compound  space group  case  method  lattice constant a [angstrom]  lattice constant b [angstrom]  unit-cell edge length c [angstrom]  volumetric mass density [g/cc]  average nearest-neighbor distance ⟨dNN⟩ [angstrom]  shortest Co–neighbor distance in the first coordination shell [angstrom]
Al₇CoTa₂Ti₂  #44  under biaxial strain of -1% in the (001) plane  PBEsol  3.867  3.874  23.93  6.536  2.680  2.578